Calculations on Cl on O's site in amorphous InGaZnO4 of low density (5.53 g/cm³) (at an O site originally bonded to Ga at 1.81 Å, Ga at 1.90 Å, In at 2.14 Å) with DD-PBE0 (remark: a learned potential made the glass; not checked against measurements; one site in one model; the ion has left its site, so it's more like an interstitial near a neutral vacancy) yield a transition level below conduction band (+1/-1) of 0.00 eV.